formula  space group  functional  unscreened Drude plasma frequency ħω_p [eV]  lowest bare plasma energy over all polarisations [eV]  lowest plasmon excitation energy [eV]  plasmonic quality factor −ε_1/ε_2 at 633 nm  solar absorptivity of the opaque material [%]  visible light transmittance of a 10 nm film [%]
YMg₂Pt  No. 63  r2SCAN  3.77  2.98  11.98  0.42  37  29
Ca₃Zn₃Al  No. 12  r2SCAN  3.57  2.76  11.12  0.91  31  37